Computed values

an intermediate of the gas-phase ligand exchange RuOF4 + Al(CH3)2Cl → RuOClF3 + Al(CH3)2F, singlet, with both the old and the new bonds by r2SCAN-D4//ωB97X-D3(BJ) (remark: not checked against measurements) → 298 K enthalpy referenced to the isolated reactants -120.8 kJ mol⁻¹
reactant complex (RC) of the oxidative addition Rh(CH2CHCH2)(CO)(g) + N2H4(g) → Rh(CH2CHCH2)(NH2)2(CO)(g), singlet by PBE0-D3(BJ)//ωB97X-D3(BJ) (remark: not checked against measurements) → 298 K enthalpy referenced to the isolated reactants -121.3 kJ mol⁻¹
pre-reactive complex for the protonolysis reaction ZrCl4 + PH3 → Zr(PH2)Cl3 + HCl in the gas phase, singlet by PBE0-D3(BJ)//ωB97X-D3(BJ) (remark: not checked against measurements) → 298 K enthalpy referenced to the isolated reactants -44.0 kJ mol⁻¹
reactant complex of the gas-phase ligand exchange Sc(acac)3 + AlH3 → ScH(acac)2 + AlH2(acac), singlet; acac: acetylacetonate by r2SCAN-D4//ωB97X-D3(BJ) (remark: not checked against measurements) → 298 K enthalpy referenced to the isolated reactants -105.5 kJ mol⁻¹
product complex of the vapor-phase ligand redistribution AlF3 + BBr3 → AlBrF2 + BBr2F, singlet by PW6B95-D3(BJ)//ωB97X-D3(BJ) (remark: not checked against measurements) → 298 K enthalpy referenced to the isolated reactants -125.0 kJ mol⁻¹
intermediate of the gas-phase reaction Hf(CH3O)3Cp + cyclo[NHSiH2NHSiH2] → Hf(NHSiH2NHSiH2OCH3)(CH3O)2Cp, singlet, with both the old and the new bonds, off the path; second reactant: a molecular model of a silazane ring of two Si; surface modeled: silicon nitride by PBE0-D3(BJ)//ωB97X-D3(BJ) (remark: not checked against measurements; a structure keeps a stray imaginary mode) → 298 K enthalpy referenced to the isolated reactants -84.6 kJ mol⁻¹
the product complex of the gas-phase protolysis Rh(MeCp)(chd) + CH3SH → Rh(CH3S)(chd) + MeCpH, singlet; MeCpH: 1-methylcyclopentadiene, chd: 1,3-cyclohexadiene by PW6B95-D3(BJ)//ωB97X-D3(BJ) (remark: not checked against measurements) → 298 K enthalpy referenced to the isolated reactants 27.2 kJ mol⁻¹
product complex of the vapor-phase ligand redistribution RuCl4 + Al(C2H5)3 → Ru(C2H5)Cl3 + Al(C2H5)2Cl, singlet by r2SCAN-D4//ωB97X-D3(BJ) (remark: not checked against measurements; a ground state's spin is unsure) → 298 K enthalpy referenced to the isolated reactants -244.5 kJ mol⁻¹
pre-reactive complex for the protonolysis reaction AlH(CH3)2 + PH3 → Al(CH3)2(PH2) + H2 in the gas phase, singlet by ωB97M-V//ωB97X-D3(BJ) (remark: not checked against measurements) → 298 K enthalpy referenced to the isolated reactants -42.0 kJ mol⁻¹
the product complex of the gas-phase protolysis Rh(CH2CHCHCH2)Cp + HCl → Rh(CH2CHCHCH2)Cl + CpH, singlet by PW6B95-D3(BJ)//ωB97X-D3(BJ) (remark: not checked against measurements) → 298 K enthalpy referenced to the isolated reactants -1.6 kJ mol⁻¹
reactant complex of the gas-phase protolysis AlH(CH3)2 + (CH3)3CNH2 → AlH((CH3)3CNH)(CH3) + CH4, singlet by PW6B95-D3(BJ)//ωB97X-D3(BJ) (remark: not checked against measurements) → 298 K enthalpy referenced to the isolated reactants -115.8 kJ mol⁻¹
pre-reactive complex for the protonolysis reaction NbF4I + HI → NbF3I2 + HF in the gas phase, singlet by PW6B95-D3(BJ)//ωB97X-D3(BJ) (remark: not checked against measurements) → 298 K enthalpy referenced to the isolated reactants -19.2 kJ mol⁻¹
an intermediate of the gas-phase oxidative addition Pt(acac)2 + CH4 → PtH(acac)2(CH3), singlet, with both the old and the new bonds; acac: acetylacetonate by PBE0-D3(BJ)//ωB97X-D3(BJ) (remark: not checked against measurements) → 298 K enthalpy referenced to the isolated reactants 149.9 kJ mol⁻¹
product complex of the vapor-phase ligand redistribution HfH(CH3O)3 + SiH4 → HfH2(CH3O)2 + SiH3OCH3, singlet by PW6B95-D3(BJ)//ωB97X-D3(BJ) (remark: not checked against measurements) → 298 K enthalpy referenced to the isolated reactants 34.1 kJ mol⁻¹
the reactant complex of the gas-phase abstraction Ta(CH3)3Cl2 + Cl → Ta(CH2)(CH3)2Cl2 + HCl, doublet by PW6B95-D3(BJ)//ωB97X-D3(BJ) (remark: not checked against measurements) → 298 K enthalpy referenced to the isolated reactants -42.2 kJ mol⁻¹
pre-reactive complex for the protonolysis reaction BCl(OH)2 + H2O → B(OH)3 + HCl in the gas phase, singlet by ωB97M-V//ωB97X-D3(BJ) (remark: not checked against measurements) → 298 K enthalpy referenced to the isolated reactants -29.2 kJ mol⁻¹
product complex of the gas-phase protolysis Ti(N(CH3)2)3Cp + HCOOH → Ti(N(CH3)2)2(HCOO)Cp + HN(CH3)2, singlet by PW6B95-D3(BJ)//ωB97X-D3(BJ) (remark: not checked against measurements) → 298 K enthalpy referenced to the isolated reactants -102.3 kJ mol⁻¹
pre-reactive complex for the protonolysis reaction Ta(CH3O)3Cl2 + CH3OH → Ta(CH3O)4Cl + HCl in the gas phase, singlet by ωB97M-V//ωB97X-D3(BJ) (remark: not checked against measurements) → 298 K enthalpy referenced to the isolated reactants -78.9 kJ mol⁻¹
reactant complex of the gas-phase oxidative addition Ru(cymene) + HBr → RuH(cymene)Br, triplet; cymene: p-cymene by ωB97M-V//ωB97X-D3(BJ) (ωB97X-V for some structures) (remark: not checked against measurements) → 298 K enthalpy referenced to the isolated reactants -56.0 kJ mol⁻¹
product complex of the vapor-phase ligand redistribution TaH(CH3O)4 + AlH3 → TaH2(CH3O)3 + AlH2(CH3O), singlet by PW6B95-D3(BJ)//ωB97X-D3(BJ) (remark: not checked against measurements) → 298 K enthalpy referenced to the isolated reactants -159.7 kJ mol⁻¹
gas-phase ReCl5···SiH(CH3)3 adduct formed prior to ligand exchange to ReHCl4 and SiCl(CH3)3, triplet by r2SCAN-D4//ωB97X-D3(BJ) (ωB97X-V for some structures) (remark: not checked against measurements; strong spin-orbit coupling is left out) → 298 K enthalpy referenced to the isolated reactants -49.0 kJ mol⁻¹
reactant complex (RC) of the oxidative addition RhH(PF3)3(g) + N2H4(g) → RhH(NH2)2(PF3)3(g), singlet by PW6B95-D3(BJ)//ωB97X-D3(BJ) (remark: not checked against measurements) → 298 K enthalpy referenced to the isolated reactants -64.2 kJ mol⁻¹
intermediate complex in the ligand exchange WBr5 + BCl3 → WBr4Cl + BBrCl2 in the gas phase, doublet, with both the old and the new bonds by PW6B95-D3(BJ)//ωB97X-D3(BJ) (remark: not checked against measurements; strong spin-orbit coupling is left out) → 298 K enthalpy referenced to the isolated reactants -3.4 kJ mol⁻¹
intermediate of the gas-phase ligand exchange Hf(N(CH3)2)4 + AlI3 → Hf(N(CH3)2)3I + Al(N(CH3)2)I2, singlet, with both the old and the new bonds, off the path by r2SCAN-D4//ωB97X-D3(BJ) (remark: not checked against measurements) → 298 K enthalpy referenced to the isolated reactants -182.9 kJ mol⁻¹
reactant complex of the gas-phase abstraction Pt(CH3)2(cod) + F → Pt(CH2)(CH3)(cod) + HF, doublet; cod: 1,5-cyclooctadiene by PBE0-D3(BJ)//ωB97X-D3(BJ) (remark: not checked against measurements) → 298 K enthalpy referenced to the isolated reactants -189.1 kJ mol⁻¹
the product complex of the gas-phase ligand exchange Sc(N(CH3)2)3 + Si2H6 → ScH(N(CH3)2)2 + CH3N(CH3)SiH2SiH3, singlet by ωB97M-V//ωB97X-D3(BJ) (remark: not checked against measurements) → 298 K enthalpy referenced to the isolated reactants -65.5 kJ mol⁻¹
product complex of the vapor-phase ligand redistribution NbHCl4 + AlH3 → NbH2Cl3 + AlH2Cl, singlet by PW6B95-D3(BJ)//ωB97X-D3(BJ) (remark: not checked against measurements) → 298 K enthalpy referenced to the isolated reactants -164.1 kJ mol⁻¹
the product complex of the gas-phase ligand exchange Ti(CH3)3F + Al(CH3)3 → Ti(CH3)4 + Al(CH3)2F, singlet by r2SCAN-D4//ωB97X-D3(BJ) (remark: not checked against measurements) → 298 K enthalpy referenced to the isolated reactants -58.0 kJ mol⁻¹
pre-reactive complex for the protonolysis reaction Ga(CH3)3 + CH3CH2OH → Ga(CH3CH2O)(CH3)2 + CH4 in the gas phase, singlet by r2SCAN-D4//ωB97X-D3(BJ) (remark: not checked against measurements) → 298 K enthalpy referenced to the isolated reactants -55.4 kJ mol⁻¹
reactant complex of the gas-phase ligand exchange ScCp2Cl + AlH3 → ScHCpCl + AlH2Cp, singlet by PW6B95-D3(BJ)//ωB97X-D3(BJ) (remark: not checked against measurements) → 298 K enthalpy referenced to the isolated reactants -164.1 kJ mol⁻¹
the product complex of the gas-phase protolysis RuOF4 + (CH3)3CNH2 → RuO((CH3)3CNH)F3 + HF, singlet by ωB97M-V//ωB97X-D3(BJ) (remark: not checked against measurements) → 298 K enthalpy referenced to the isolated reactants -135.0 kJ mol⁻¹
intermediate of the gas-phase ligand exchange Hf(N(CH3)2)4 + SiH2Cl2 → Hf(N(CH3)2)3Cl + SiH2ClN(CH3)2, singlet, with both the old and the new bonds by r2SCAN-D4//ωB97X-D3(BJ) (remark: not checked against measurements) → 298 K enthalpy referenced to the isolated reactants -51.0 kJ mol⁻¹